{"formula": "Sc₄Bi₂O", "sg": "I4/mmm", "xc": "r²SCAN", "optical reflectivity R at 450 nm [%]": 38, "optical reflectivity R at 550 nm [%]": 33, "optical reflectivity R at 633 nm [%]": 33, "optical reflectivity R at 650 nm [%]": 34}